Simulation summary

## bare TiN(100) surface, reaction Mo(C6H6)2 → C12H11Mo* + H* (by C-H scission, on the surface's metal atoms) at a full inhibitor layer of aniline (bound by aniline → C6H6N* + ½ H2; 4.5 per nm²), 1.78 nm² supercell
optB88-vdW//r²SCAN+rVV10 results
remark: not checked against measurements; a spectator ligand has slipped on or left its metal; a structure isn't fully relaxed; other bonds change too
energy change of reaction from isolated reactants to adsorbed products: 3.35 eV

## second transition state in the aqueous cleavage of the Si-F bond of SiF3-F by NH3, 3 further explicit waters, etchant at 1 mol/L, associative path; at this point: 2 H transfers
ωB97M-V/SMD//B3LYP-D4 results
Si-F Wiberg bond order (bond to the leaving group): 0.56
IAO atomic charge at the Si centre: 2.08 e
net atomic charge of the leaving F from IAO population analysis: -0.63 e

## tetragonal polymorph of HfO₂ (P42/nmc) with cerium replacing 12.5% of the host cations, 0% biaxial strain relative to the polar phase's (111) plane, lowest-energy orientation for this phase, one Hf₂₈Ce₄O₆₄ SQS cell
r²SCAN+rVV10 results
remark: not checked against measurements; the tetragonal cell is distorted, and is tetragonal only on average
mean optical dielectric constant: 5.07

## alpha-GaN, fluorine at an interstitial site, charge -1, C3v symmetry, local vibrational mode: the 3rd highest of 4 found about its light atoms, 2-fold degenerate, in a phonon gap
PBEsol at r²SCAN's lattice results
remark: its lab check passed, but had no case like this; further local modes may be missing
harmonic wavenumber: 394 cm⁻¹

## AlN(0001) with 75% of the surface Al atoms bearing NH₂ and 25% bearing NH₃, tetrakis(dimethylamido)hafnium adsorbed, 1.00 nm² supercell
HSE06-D3(BJ)//r²SCAN+rVV10 results
remark: not checked against measurements; the polar slab has an unscreened field
molecular adsorption energy, E(surface + molecule) − E(surface) − E(molecule): -0.80 eV

## amorphous multicomponent oxide with In, Ga and Zn cations in a mole ratio of 1:1:2, O atom (bonded to 1 In, 1 Ga and 2 Zn; 2.74 Å from the defect) at an O vacancy holding one H (charge +1; as H on metal; the missing O was bonded to 2 Ga and 1 Zn; nearest metals Ga at 1.7 Å, Ga at 1.9 Å, Zn at 2.0 Å, In at 3.2 Å and Zn at 3.4 Å)
r²SCAN results
remark: not checked against measurements; a learned potential made the glass; without the cell's charged background, about 0.2 eV higher per unit of positive charge; with the core hole its sign may differ
initial-state contribution to the O 1s binding energy shift from the average over O atoms in the defect-free film: 0.36 eV
defect-induced initial-state shift in the O 1s binding energy of the same atom: 0.10 eV

## interstitial H in amorphous In-Ga-Zn oxide (In:Ga:Zn = 2:1:1), mean over sites
HSE06 (relaxed in HSE06) + transition-state theory with r²SCAN prefactors results
remark: a learned potential made the glass; not checked against measurements
log10 proton hopping rate [s⁻¹], lowest-E_a jump to a neighboring O, charge +1, 100 °C: 4.4
log10 proton hopping rate [s⁻¹], lowest-E_a jump to a neighboring O, charge +1, 250 °C: 6.8
log10 proton hopping rate [s⁻¹], lowest-E_a jump to a neighboring O, charge +1, 400 °C: 8.2

## amorphous Ta₂O₅ surface with an OH density of 4.7 nm⁻², reaction [C2H5O]* + HfCl4 → Cl* + [C2H5O]HfCl3 at a full inhibitor layer of ethanol (bound by EtOH + OH* → C2H5O* + H2O; 4.7 per nm²), less one molecule per cell,, 1.27 nm² supercell
optB88-vdW//r²SCAN+rVV10 results
remark: not checked against measurements; one patch of a glass that a learned potential made; the slab has a lower form
energy change of reaction from isolated reactants to adsorbed products: -1.40 eV
reaction energy including product desorption, relative to the separated reactants: 0.10 eV

## BC adsorbed on the Al-terminated (110) surface of γ-TiAl
r²SCAN+rVV10//rev-vdW-DF2 results
remark: the same calculation in rev-vdW-DF2 missed its lab check; the slab's lower magnetic state isn't used
formation energy w.r.t. BH₃(g) + CH₄(g) + H₂(g): 0.49 eV

## amorphous HfO₂ surface with an OH density of 6.7 nm⁻², reaction OH* + aniline → NHPh* + H2O, 1.19 nm² supercell
HSE06-D3(BJ)//r²SCAN+rVV10 results
remark: r2SCAN+rVV10 missed its lab check on barriers; one patch of a glass that a learned potential made
barrier height measured from the adsorbed state: 1.08 eV
transition-state energy relative to the separated reactants: -0.45 eV

## F⁻ attack on a Si(OH)F₂-OSiH₃ cluster representing SiO₂ with Si–O bond rupture in aqueous medium, associative pathway, 2 additional explicit waters, etchant concentration 1 mol/L
DLPNO-CCSD(T)/CBS//B3LYP-D4 plus ωB97M-V/SMD solvation results
remark: this method missed its lab check; the change with temperature is unreliable
decadic logarithm of the Eyring–Polanyi rate per bond in s⁻¹ at 80 °C with etchant at 1 mol dm⁻³: -0.3

## β-LiPb (Pm-3m)
r²SCAN results
remark: not checked against measurements; the phonons aren't converged; the lattice has imaginary phonons at 295 K in one or more functionals
ρ₀ × λ, isotropic constant electron mean free path: 8.35 ×10⁻¹⁶ Ω m²

## an adatom of Au on free-standing monolayer h-BN
r²SCAN+rVV10 results
remark: such values missed their lab check
(+/0) charge transition level above the VBM: -0.20 eV
position of the +1/0 defect transition level relative to E_vac: -6.25 eV
acceptor ionization energy (0/−): 2.95 eV
position of the 0/-1 defect transition level relative to E_vac: -3.09 eV

## hydroxylated (0001) slab of hexagonal La₂O₃ bearing 10.0 OH per square nanometer of surface, reaction O-H* + Ta(NtBu)(NEt2)3 → O-Ta(NtBu)(NEt2)2* + HNEt2 (first ligand exchange), 1.20 nm² surface cell
r²SCAN+rVV10 results
remark: crowded by its periodic images
d(H–N) at the TS (bond formed): 1.26 angstrom
d(Ta–O) at the TS (bond formed): 2.08 angstrom
d(O–H) at the TS (bond cleaved): 1.28 angstrom
d(Ta–N) at the TS (bond cleaved): 2.29 angstrom
lower-bound estimate of the transition structure's imaginary frequency: 978 cm⁻¹

## the gas-phase ion-pair formation e⁻ + ZnEtCl → ZnCl⁻ + C2H5⁺ + e⁻
PBE0-D3(BJ)//ωB97X-D3(BJ) results
remark: not checked against measurements
reaction threshold energy from thermochemistry at 0 K: 8.92 eV

## vacuum-separated ZrO₂ (110) slab containing 8 cation layers and constructed from the monoclinic structure (space group P21/c), 1 HF adsorbed on each surface per 39 Å² cell
r²SCAN+rVV10 results
remark: not checked against measurements
average cation Bader charge in cation layer 1 from the surface (averaged over both surfaces): 2.66 e
average cation Bader charge in cation layer 2 from the surface (averaged over both surfaces): 2.68 e
average cation Bader charge in cation layer 3 from the surface (averaged over both surfaces): 2.67 e
average cation Bader charge in cation layer 4 from the surface (averaged over both surfaces): 2.67 e

## O interstitial near the amorphous Al₂O₃/amorphous InGaZn₄O₇ interface, on the a-Al₂O₃ side, 2.3 Å from interface 2, bonds to Al: 3 at charge 0, 3 at charge -2
HSE results
remark: one site in one model; a metastable level; the defect moves or rebonds away from this site; not converged with the cell's size; this method missed its lab check
Franck–Condon (vertical) transition level from charge -1 to -2, above E_v of a-InGaZn₄O₇: 3.17 eV
reorganization energy in the final charge state, q = -1 → -2: 1.76 eV
total mass-weighted displacement, -1/-2: 3.7 amu^½ Å

## O-transfer step from adsorbed CO₂ to the Mo(110) surface, CO₂* → CO* + O*
RPBE//rev-vdW-DF2 results
reaction barrier measured from the adsorbed reactant: 0.19 eV
transition-state energy relative to the gas-phase reactant: -0.39 eV

## Re at the coincidence interface of Mo(110) with bcc Ta(110), one solute atom per 0.63 nm², matched at 9:8 surface cells, rotated by 19.5°, Ta strained by 1.1% and 1.1%
r²SCAN results
remark: not checked against measurements; an idealized interface, with no sites tried inside the Ta; an atom of the conductor has entered the other material
ΔE_seg^s, bulk Mo substitutional site → Mo fracture surface (negative if segregation is favored): -0.21 eV

## 3C-SiC, arsenic at an interstitial site, μ_i = μ_i(pure element) for every species
r²SCAN with HSE06 band edges results
remark: a lower state may be missing; the guest may have taken a host atom's site; not checked against measurements
ΔH_f (E_F = E_VBM + E_g/2): 8.52 eV
energetically most favorable charge state, Fermi level halfway between VBM and CBM: 2 e

## Ir(111), with a quarter layer of O in fcc hollows (2×2), surface O atom (bonded to Ir, and to C of the adsorbate; 0.8 Å above the adsorbate-free surface's top heavy atom) beside reacted pyridine (split into C5H4N (on Ir and O) and H (on Ir)), coverage 0.98 per nm²
r²SCAN on r²SCAN+rVV10 geometries results
remark: other products may be lower
initial-state Bader charge of O (no core hole): -1.10 e
Bader charge on O in the core-hole state, including the charge of the hole: -0.71 e

## am-Ga₂O₃, H atom (nearest O at 0.978 and 2.61 Å; its O has Ga at 1.89 Å (which has 4 O), Ga at 2.11 Å (5 O)) at interstitial H (charge 0; as a hydroxyl; nearest metals Ga at 2.4 Å, Ga at 2.6 Å, Ga at 2.6 Å, Ga at 3.2 Å and Ga at 3.2 Å)
r²SCAN results
remark: not checked against measurements; a learned potential made the glass; this form is never the stable one in HSE06
isotropic hyperfine constant A_iso of ¹H: -12 MHz
smallest-magnitude principal value of the ¹H hyperfine tensor: 7.4 MHz
¹H A-tensor principal value (middle by absolute value): -16.8 MHz
¹H hyperfine coupling tensor principal component (largest in magnitude): -26.7 MHz

## the gas-phase dissociation MoO2(OH) → MoO2 + OH
r²SCAN-D4//ωB97X-D3(BJ) results
remark: not checked against measurements
bond dissociation energy D_0: 4.86 eV

## Si(001)-(2×1) with all other surface sites capped by H, reaction F* + H* → HF(g) (recombinative desorption) at neighbouring atoms of two dimers in one row (Ge-F and Ge-H), 2.36 nm² surface cell
transition-state theory on RPBE//r²SCAN+rVV10 results
remark: r2SCAN+rVV10 missed its lab check on barriers; a state with two lone dangling bonds may have a lower, spin-polarized form; the products lie above the transition state
log10 of the rate constant in s⁻¹ at 400 °C: 0.7
log10 of the rate constant in s⁻¹ at 600 °C: 3.6
log10 of the rate constant in s⁻¹ at 800 °C: 5.4
log10 of the rate constant in s⁻¹ at 1000 °C: 6.6

## reaction Al(C2H5)2(EtCp)* → Al(C2H5)(EtCp)* + C2H5* on Al-terminated RuAl(100)
r²SCAN+rVV10//rev-vdW-DF2 results
remark: the same calculation in rev-vdW-DF2 missed its lab check
reaction barrier measured from the adsorbed reactant: 0.86 eV
transition-state energy relative to the gas-phase reactant: -0.86 eV

## InGaZnO₄ (amorphous, low density, 4.75 g/cm³), O atom (neighbours Zn at 2.03 Å (which has 5 O), In at 2.04 Å (4 O), In at 2.13 Å (5 O); 2.52 Å from the defect) at an O vacancy (charge +2; the missing O was bonded to 3 In; nearest metals In at 2.2 Å, In at 2.3 Å, In at 2.6 Å, Ga at 3.3 Å and Zn at 3.7 Å)
LAK ΔSCF on r²SCAN geometries results
remark: not checked against measurements; a learned potential made the glass; includes a lasting rearrangement of the glass; without the cell's charged background, about 0.2 eV higher per unit of positive charge
ΔBE(O 1s) relative to the O mean in the defect-free film: 0.27 eV

## the gas-phase dissociative ionization e⁻ + InH3(NHMe2) → InH2(NHMe2) + H⁺ + 2 e⁻
ωB97M-V//ωB97X-D3(BJ) results
remark: not checked against measurements
reaction threshold energy from thermochemistry at 0 K: 16.66 eV

## dissociation of TaI₂* into TaI* and I* on N-terminated ε-TaN(101̄1)
harmonic transition-state theory on rev-vdW-DF2 results
remark: this method missed its lab check on barriers
log10 of the rate constant of the forward reaction in s⁻¹ at 200 °C: 11.3
log10 of the rate constant of the forward reaction in s⁻¹ at 300 °C: 11.5
log10 of the rate constant of the forward reaction in s⁻¹ at 400 °C: 11.7
log₁₀(k_−1/s⁻¹), reverse step, per site with θ = 1 for each reacting adsorbate, T = 300 °C: 10.2

## pair of neutral Rh and Bi atoms in vacuum, sign convention: + for a positive Bi end, state: lowest found
scalar-relativistic r²SCAN results
dipole moment at R = 0.4 Å: -0.37 D
dipole moment at R = 0.45 Å: -4.94 D
dipole moment at R = 0.5 Å: -0.58 D
dipole moment at R = 0.6 Å: 2.98 D
dipole moment at R = 0.7 Å: 3.07 D
dipole moment at R = 0.8 Å: 2.53 D

## gas-phase dissociative electron attachment e⁻ + Hf(OMe)4(NHMe2) → Hf(OMe)3(NHMe2) + OCH3⁻
r²SCAN-D4//ωB97X-D3(BJ) results
remark: not checked against measurements
reaction threshold energy from thermochemistry at 0 K: 3.51 eV

## NiSi (Pnma), randomly placed Si vacancies, 6.2 per 100 lattice sites, or 12% of the Si sites
r²SCAN on PBEsol geometries results
remark: many defects may have changed form on relaxing; a cell changed shape, which a film might not allow
approximate relative contribution of nickel to the PDOS at E_F: 86 %
approximate relative contribution of silicon to the PDOS at E_F: 14 %

## monoclinic HfO2(001) between TaN(001) electrodes, Hf atom (bonded to 4 O at 1.96 to 2.29 Å and 1 Ta at 3.16 Å; 3.0 Å into the monoclinic HfO2(001) from the electrode's outer plane) in a stack
PBEsol ΔSCF on r²SCAN geometries results
remark: atoms' shifts narrowly missed their lab check; one small model of the interface; the stack has a lower, rebuilt form; a final state screened by an electron from the metal, up to 1 eV under the poorly screened one; the oxide's binding energies are probably too high
Fermi-referenced Hf 4f binding energy of the solid minus the vacuum-referenced value for HfF₄ gas: -8.45 eV